| Compound | Symmetry | Functional | Reflectance at 450 nm [%] | Reflectance at 550 nm [%] | Reflectance at 633 nm [%] | Reflectance at 650 nm [%] |
|---|---|---|---|---|---|---|
| CrPt6Al | P4/mmm | r2SCAN | 63 | 60 | 60 | 60 |
| WFeRu2 | P4/mmm | r2SCAN | 63 | 65 | 65 | 65 |
| CaMg8Al4 | I4/mmm | r2SCAN | 80 | 79 | 79 | 79 |
| Zr2VMn3 | P63/mmc | r2SCAN | 52 | 55 | 57 | 57 |
| ordered Sr0.5Ca0.5Bi | P4/mmm | r2SCAN+rVV10 | 26 | 60 | 71 | 72 |
| ZrPd3 | Pm-3m | r2SCAN | 70 | 63 | 59 | 58 |
| TaNi5Cu2 | I4/mmm | r2SCAN | 61 | 61 | 66 | 66 |
| Cu4AuZn | P6/mmm | r2SCAN | 56 | 69 | 79 | 80 |
| CaMg4Au5 | P4/mmm | r2SCAN | 82 | 79 | 78 | 78 |
| HfRhIrGa | I-4m2 | r2SCAN | 46 | 46 | 51 | 53 |
| Nb2MnRu | Fm-3m | r2SCAN | 62 | 65 | 66 | 66 |
| BaTeSe | Imm2 | r2SCAN+rVV10 | 29 | 29 | 34 | 35 |